Calculated properties

In4PAs2Sb in P-4m2
functional: PBEsol
elastic stiffness c44: 32.51 GPa
ν_VRH: 0.301
Vickers hardness predicted by an empirical model: 3.735 GPa
isotropic aggregate VP: 3.995 km/s
speed of sound (shear waves, polycrystal): 2.131 km/s
elastic-constant Debye temperature TD: 230.6 K

RhLa2 in P-3m1
functional: PET-OMat-S (machine-learned potential)
elastic stiffness c44: 5.18 GPa
ν_VRH: 0.302
isotropic aggregate VP: 2.332 km/s
speed of sound (shear waves, polycrystal): 1.242 km/s
elastic-constant Debye temperature TD: 127.8 K

PdB in P-3m1
functional: PET-OMAD-S (machine-learned potential)
elastic stiffness c44: 68.72 GPa
ν_VRH: 0.312
isotropic aggregate VP: 5.604 km/s
speed of sound (shear waves, polycrystal): 2.932 km/s
elastic-constant Debye temperature TD: 441.3 K

Th2As2Se in P-3m1
functional: LDA+SOC
elastic stiffness c44: 40.93 GPa
ν_VRH: 0.404
isotropic aggregate VP: 3.595 km/s
speed of sound (shear waves, polycrystal): 1.443 km/s
elastic-constant Debye temperature TD: 164.2 K

NaICl2 in P63/mmc
functional: PBEsol+D3(BJ)
elastic stiffness c44: -4.93 GPa

Ti2BaKO6 in Fm-3m
functional: PBEsol
elastic stiffness c44: 93.36 GPa
maximum local spin moment: 0.147 Bohr magnetons
ν_VRH: 0.253
isotropic aggregate VP: 7.771 km/s
speed of sound (shear waves, polycrystal): 4.468 km/s
elastic-constant Debye temperature TD: 640.5 K

PdMg2Si2 in P4/mbm
functional: PET-OMAD-S (machine-learned potential)
elastic stiffness c44: 21.10 GPa
ν_VRH: 0.303
isotropic aggregate VP: 5.926 km/s
speed of sound (shear waves, polycrystal): 3.151 km/s
elastic-constant Debye temperature TD: 411.8 K

InCuAuHf in F-43m
functional: r2SCAN
elastic stiffness c44: 63.54 GPa
ν_VRH: 0.384
isotropic aggregate VP: 3.811 km/s
speed of sound (shear waves, polycrystal): 1.653 km/s
elastic-constant Debye temperature TD: 213.4 K

Zr3RhZn3Ge2 in P-62m
functional: PET-MAD-S 1.6 (machine-learned potential)
elastic stiffness c44: 87.18 GPa
ν_VRH: 0.294
isotropic aggregate VP: 5.214 km/s
speed of sound (shear waves, polycrystal): 2.816 km/s
elastic-constant Debye temperature TD: 364.2 K

NiPd2Ta in P4/mmm
functional: PET-OMat-S (machine-learned potential)
elastic stiffness c44: 40.92 GPa
ν_VRH: 0.396

ZnAu2GeTe4 in I-42m
functional: PET-MAD-S 1.6 (machine-learned potential)
elastic stiffness c44: 23.39 GPa
ν_VRH: 0.362
isotropic aggregate VP: 3.147 km/s
speed of sound (shear waves, polycrystal): 1.465 km/s
elastic-constant Debye temperature TD: 158.0 K

Zn4Cd3Te7 in R3m
functional: Stillinger-Weber (force field)
elastic stiffness c44: 16.87 GPa
ν_VRH: 0.316
isotropic aggregate VP: 3.641 km/s
speed of sound (shear waves, polycrystal): 1.888 km/s
elastic-constant Debye temperature TD: 201.1 K

B2 GaCo, at a pressure of 9 GPa
functional: r2SCAN
elastic stiffness c44: 147.9 GPa
ν_VRH: 0.324
isotropic aggregate VP: 6.204 km/s
speed of sound (shear waves, polycrystal): 3.166 km/s
elastic-constant Debye temperature TD: 474.4 K

WGaScO6 in P-31c
functional: MACE-MPA-0+D3(BJ) (machine-learned potential)
elastic stiffness c44: 80.67 GPa
ν_VRH: 0.303
isotropic aggregate VP: 6.669 km/s
speed of sound (shear waves, polycrystal): 3.546 km/s
elastic-constant Debye temperature TD: 528.2 K

CaSr2BN3 in P4/mmm
functional: MACE-MPA-0 (machine-learned potential)
elastic stiffness c44: 17.60 GPa
ν_VRH: 0.331

BeCsAs in P-6m2
functional: MACE-MPA-0 (machine-learned potential)
elastic stiffness c44: 21.26 GPa
ν_VRH: 0.208
isotropic aggregate VP: 4.253 km/s
speed of sound (shear waves, polycrystal): 2.582 km/s
elastic-constant Debye temperature TD: 283.0 K

Sn2AlCuO6 in R3
functional: MACE-MPA-0 (machine-learned potential)
elastic stiffness c44: 54.47 GPa
ν_VRH: 0.327
isotropic aggregate VP: 6.362 km/s
speed of sound (shear waves, polycrystal): 3.226 km/s
elastic-constant Debye temperature TD: 479.6 K

Zr4AgZn3 in P4/mmm
functional: PET-OMat-S (machine-learned potential)
elastic stiffness c44: 61.31 GPa
ν_VRH: 0.352
isotropic aggregate VP: 4.506 km/s
speed of sound (shear waves, polycrystal): 2.151 km/s
elastic-constant Debye temperature TD: 269.7 K

Ag2ZrHf in P4mm
functional: PET-OMAD-S (machine-learned potential)
elastic stiffness c44: 78.57 GPa
ν_VRH: 0.312
isotropic aggregate VP: 4.163 km/s
speed of sound (shear waves, polycrystal): 2.177 km/s
elastic-constant Debye temperature TD: 271.4 K

BeZn4S5 in I-4m2
functional: PET-MAD-S 1.6 (machine-learned potential)
elastic stiffness c44: 52.80 GPa
ν_VRH: 0.288
isotropic aggregate VP: 5.838 km/s
speed of sound (shear waves, polycrystal): 3.185 km/s
elastic-constant Debye temperature TD: 399.9 K

AlScYMg in F-43m
functional: PBEsol
elastic stiffness c44: 67.94 GPa
directionally averaged bare plasma frequency: 2.948 eV
orientation-averaged ρλ product: 19.98 10⁻¹⁶ Ω m²
ν_VRH: 0.236
isotropic aggregate VP: 5.773 km/s
speed of sound (shear waves, polycrystal): 3.394 km/s

IrCd2 in Fm-3m
functional: LDA
elastic stiffness c44: 24.46 GPa
ν_VRH: 0.409
isotropic aggregate VP: 3.702 km/s
speed of sound (shear waves, polycrystal): 1.455 km/s
elastic-constant Debye temperature TD: 181.4 K

BaAu2B2 in I4/mmm
functional: MACE-MPA-0 (machine-learned potential)
elastic stiffness c44: 10.28 GPa
ν_VRH: 0.345
isotropic aggregate VP: 2.800 km/s
speed of sound (shear waves, polycrystal): 1.361 km/s
elastic-constant Debye temperature TD: 167.0 K

BSiPN4 in R3
functional: PET-MAD-S 1.6+D3(BJ) (machine-learned potential)
elastic stiffness c44: 40.12 GPa
ν_VRH: 0.310
isotropic aggregate VP: 11.42 km/s
speed of sound (shear waves, polycrystal): 5.992 km/s
elastic-constant Debye temperature TD: 880.1 K

ScZrNi2 in Fm-3m
functional: r2SCAN
elastic stiffness c44: 45.26 GPa
ν_VRH: 0.344
isotropic aggregate VP: 5.425 km/s
speed of sound (shear waves, polycrystal): 2.643 km/s
elastic-constant Debye temperature TD: 350.9 K

Ca2Pd3Ag in R-3m
functional: MACE-MPA-0 (machine-learned potential)
elastic stiffness c44: 27.94 GPa
ν_VRH: 0.301
isotropic aggregate VP: 4.154 km/s
speed of sound (shear waves, polycrystal): 2.215 km/s
elastic-constant Debye temperature TD: 271.1 K

Cd6Te5Se in P31m
functional: Stillinger-Weber (force field)
elastic stiffness c44: 19.56 GPa
highest Γ-point phonon frequency of the simulation cell: 229.8 cm⁻¹
ν_VRH: 0.292
isotropic aggregate VP: 3.524 km/s
speed of sound (shear waves, polycrystal): 1.910 km/s
elastic-constant Debye temperature TD: 198.2 K

half-Heusler FeTaSb
functional: PBEsol
elastic stiffness c44: 80.98 GPa
ν_VRH: 0.287
isotropic aggregate VP: 5.245 km/s
speed of sound (shear waves, polycrystal): 2.866 km/s
elastic-constant Debye temperature TD: 370.0 K

SnCu2Zr in Fm-3m
functional: HSE06
elastic stiffness c44: 47.54 GPa
ν_VRH: 0.369
isotropic aggregate VP: 4.485 km/s
speed of sound (shear waves, polycrystal): 2.046 km/s
elastic-constant Debye temperature TD: 269.4 K

TlIrHfMg in F-43m
functional: HSE06
elastic stiffness c44: 85.77 GPa
ν_VRH: 0.385

AuPt2Hf in P4/mmm
functional: MACE-MPA-0 (machine-learned potential)
elastic stiffness c44: 76.43 GPa
ν_VRH: 0.352
isotropic aggregate VP: 4.090 km/s
speed of sound (shear waves, polycrystal): 1.954 km/s
elastic-constant Debye temperature TD: 255.3 K

Ag4Ti3Sc in I4mm
functional: MACE-MPA-0 (machine-learned potential)
elastic stiffness c44: 73.47 GPa
ν_VRH: 0.328
isotropic aggregate VP: 4.766 km/s
speed of sound (shear waves, polycrystal): 2.409 km/s
elastic-constant Debye temperature TD: 307.4 K